First-principles data

formula	space group	system	method	remark	result	experiment
Ta2C	R-3m	on the lattice of Hf2C	v2-sregTM	-	density of states N(E) averaged over approximately EF ± 0.2 eV 0.644 states/eV per atom; avg. Fermi velocity vF 2.777 10⁵ m/s	-
Rb2AuCuSe2	C2/m	-	SevenNet-0 (machine-learned potential)	-	E_f -0.8 eV per atom	-
triclinic Se3S	#1	-	OFR2	doubtful: it includes the strain energy of another functional's geometry	mixing energy relative to S and Se in the C2221 structure 16.63 meV per atom	-
tetragonal BaPdTe	#109	-	HISS	-	cell volume per atom 29 A^3/atom	-
tetragonal GeS2 (germanium disulphide)	#122	-	r²SCAN	without LO-TO splitting	highest optical phonon frequency at Γ 404 cm⁻¹	-
monoclinic Ga2Al2B2Sb5P	#5	-	MACE-MPA-0 (machine-learned potential)	-	GH 25.51 GPa; Hill Young's modulus EH 67.89 GPa; highest Gamma-point phonon wavenumber of the calculated cell 443.7 cm⁻¹; mixing enthalpy with respect to Imm2 GaAlBP3 and Imm2 GaAlBSb3 15.81 meV per atom; VRH Poisson's ratio 0.331; empirically predicted hardness HV 3.852 GPa	-
orthorhombic Ti2ZnGe3	#38	+2% biaxial strain in the (100) plane, other dimensions held	HSE06	-	computed Eg 0.0 eV	-
orthorhombic Mg2SiO4 (dimagnesium silicate)	#70	-	r²SCAN	-	density ρ 3.219 g cm⁻³; mean nearest-neighbour distance 1.735 Å; a 5.819 Å; lattice constant b 9.278 Å; unit-cell edge length c 10.75 Å; min. NN distance for Mg 1.991 Å	Mg2SiO4 (olivine, Pnma): density 3.22 g/cm³
tetragonal Sn3Ge2C	#119	-2% uniaxial strain along [001]	HSE06	-	cell volume per atom 24 A^3/atom	-
tetragonal CrNi2Pd	#123	-	r²SCAN	-	density of states N(E) averaged over approximately EF ± 0.4 eV 1.132 states/eV per atom; spin polarization ratio near the Fermi energy 75.91 %; highest Gamma-point phonon wavenumber of the calculated cell 285.5 cm⁻¹; maximum spin magnetic moment on a single atom 3.033 μ_B	-
TiAl3-type VPd3	-	+1% biaxial strain in the (001) plane	LDA (VWN)	-	density of states N(E) averaged over approximately EF ± 0.2 eV 0.896 states/eV per atom; avg. Fermi velocity vF 2.720 10⁵ m/s; maximum spin magnetic moment on a single atom 0.088 μ_B	-
hexagonal HCl (hydrogen chloride)	#186	-	HSE06	-	lowest optical-branch frequency at the BZ center (negative for an imaginary mode) -151.2 cm⁻¹	-
CoPSe	P213	on the lattice of RhPSe	LDA	without LO-TO splitting	highest optical phonon frequency at Γ 340 cm⁻¹	-
rhombohedral CoPt3Al4	#146	at 1.5 GPa	GGA-PBEsol	-	density of states N(E) averaged over approximately EF ± 0.2 eV 0.600 states/eV per atom	-
Hf2Pb	I4/mmm	-	PET-OMat-S (machine-learned potential)	-	E_f 0.0 eV per atom	-
monoclinic CdHgZn2Te4	#8	-	r²SCAN	-	CBM effective mass 0.07 m0	-